DFT results

Crystal  Symmetry  System  Method  Remark  Result
orthorhombic B4Fe  -  C(B) (6-fold site), 1 in every 32 substituted  GAM  -  density of electronic states g(E) within roughly 0.4 eV on either side of the Fermi level 0.307 states/eV per atom
lanthanum nickel silver phosphide (La2Ni4AgP3)  P-4m2, no. 115  V(Ni)⁰ (site 1 of 3), 30-atom host supercell  PBEsol  -  mean outward displacement of first-shell atoms from the defect site 0.104 angstrom; maximum atomic displacement in the host lattice 0.181 angstrom
intermetallic Mg3Y4Sn  R-3m, no. 166  Pb(Mg) (next to 3 Mg, 3 Sn and 8 Y), 1 in every 12 substituted  MACE-MPA-0 (machine-learned potential)  -  substitution energy -0.86 eV
La5SiTe4  I4/m, no. 87  -  TM  doubtful: it includes the strain energy of another functional's geometry  ΔH_f -1.51 eV/atom
intermetallic Pt5Au  P4/mmm, no. 123  (110) facet, 7.9 Å thin film  PBEsol  -  surface energy γ 2.04 J/m^2
ordered In0.375Ga0.625Se0.5S0.5  P3m1, no. 156  As(Se) (site 2 of 4), 1 in every 12 substituted  r²SCAN+D4  doubtful  total spin magnetic moment of the cell 0.092 μ_B; maximum atom-resolved spin moment 0.030 μ_B
fergusonite NbO4Y  C2/c, no. 15  Ga(Nb), 1 in every 4 substituted  r2SCAN  -  total spin magnetic moment of the cell 2 μ_B; maximum atom-resolved spin moment 0.674 μ_B
intermetallic IrRhCo2Al4  P4/mmm, no. 123  -  PBEsol  -  computed band gap E_g 0.00 eV
CrIr2Rh  Ama2  -  PET-OMat-S (machine-learned potential)  -  lowest ω_opt(Γ) (< 0 if imaginary) 89.74 1/cm
ordered Hf1.5Zr0.5Pd  P4mm, no. 99  (110) facet, 6.9 Å thin film  SCAN+rVV10  -  vacuum work function 3.97 eV
BaCoP2O7  P-1  N substituting for O (site 2 of 7), 7.14% N  HSE06  -  a-axis lattice constant 5.296 angstrom; b 7.567 angstrom; c-axis length 7.607 angstrom; mean nearest-neighbor distance d_NN of the dopant site 1.623 angstrom; volumetric strain based on volume per atom 0.303 %
As3S2TeY6  C2/m, no. 12  V(Y)⁰ (next to 3 As, 1 S and 2 Te), 36-atom host supercell  MS-PBEl  -  density of electronic states g(E) within roughly 0.4 eV on either side of the Fermi level 0.275 states/eV per atom
FSeY  P63/mmc, no. 194  I(Se), 1 in every 8 substituted  WC  -  computed maximum bandgap in the neighbourhood of the Fermi energy 1.736 eV; computed highest occupied to lowest unoccupied eigenvalue gap 0.000 eV
intermetallic Ca4La  R-3m, no. 166  (11-20) facet, 7.6 Å thin film  vdW-DF-C09  -  vacuum work function 1.70 eV
ScSeS  P-1  neutral Sc vacancy, 36-atom cell, from the pure elements  PET-MAD-S 1.6 (machine-learned potential)  -  ΔE_f 7.43 eV
intermetallic Ag4CuIn  P3m1, no. 156  V(In)⁰, 24-atom cell, μ_i = μ_i(pure element)  MS0  doubtful: it includes the strain energy of another functional's geometry  ΔE_f -0.28 eV
intermetallic BaPb3  R-3m, no. 166  -  HSE06  -  density of electronic states g(E) within roughly 0.4 eV on either side of the Fermi level 0.432 states/eV per atom
ordered In0.125Ga0.875Se0.5S0.5  Pm, no. 6  V(S)⁰ (site 2 of 4), 32-atom host supercell  r²SCAN+D3(BJ)  -  mean outward displacement of first-shell atoms from the defect site -0.142 angstrom; maximum atomic displacement in the host lattice 0.344 angstrom
rubidium calcium vanadium chloride (RbCaVCl6)  P312, no. 149  -  PET-OMat-S (machine-learned potential)  -  ΔH_f -1.99 eV/atom
AgPS4Zn  I-4, no. 82  (100) facet, 8.5 Å thin film  GAM  -  EA 3.47 eV
intermetallic CaYPd4Al2  P-6m2, no. 187  (11-20) facet, 6.5 Å thin film  HSE06  doubtful: it includes the strain energy of another functional's geometry  surface energy γ 1.23 J/m^2
Hf2TiMoN2  Amm2  B substituting for N (next to 4 Hf, 1 Mo and 1 Ti), 1 in 8  r²SCAN+SOC  -  density of electronic states g(E) within roughly 0.4 eV on either side of the Fermi level 0.497 states/eV per atom
intermetallic Sc3Ni2Ga  P4/mmm, no. 123  Co(Ni), 1 in every 8 substituted  r2SCAN  -  density of electronic states g(E) within roughly 0.4 eV on either side of the Fermi level 0.622 states/eV per atom
intermetallic TaV2W3  P4/mmm, no. 123  (110) facet, 8.8 Å thin film  HSE06  -  vacuum work function 4.93 eV
intermetallic Ti3Rh2Pd  P4/mmm, no. 123  (110) facet, 8.2 Å thin film  MACE-MPA-0 (machine-learned potential)  -  surface energy γ 1.78 J/m^2
yttrium gold silicide (YAuSi)  P-6m2, no. 187  (11-20) facet, 8.5 Å thin film  MS1  -  computed band gap E_g 0.00 eV
AgBr4ClPb2  C2/m, no. 12  -  MACE-MPA-0+D3(BJ) (machine-learned potential)  -  lowest ω_opt(Γ) (< 0 if imaginary) 27.12 1/cm
platinum silicide (PtSi2)  Pnnm, no. 58  (110) facet, 12.3 Å thin film  PBEsol  -  density of electronic states g(E) within roughly 0.2 eV on either side of the Fermi level 0.287 states/eV per atom
AsS2  -  V(S)⁰ (next to 2 As) in a sheet, 30-atom host supercell  vdW-DF2  doubtful  ionization potential (IP) 5.79 eV
NiAgCu5  I4mm  neutral Cu vacancy (site 4 of 5), 35-atom cell  vdW-DF3-opt1  -  density of electronic states g(E) within roughly 0.4 eV on either side of the Fermi level 0.574 states/eV per atom
intermetallic La2Pd3NiGa2  P3m1, no. 156  Pd(i)⁰, 32-atom host supercell  MS-PBEl  doubtful: a label or description may not fit the structure that was computed  density of electronic states g(E) within roughly 0.4 eV on either side of the Fermi level 0.578 states/eV per atom
ordered In0.4Ga0.6As0.8Sb0.2  Imm2, no. 44  -  r2SCAN  doubtful: the gap is so narrow that the bands may be inverted  hole eff. mass (directional harmonic avg.) 0.054 m₀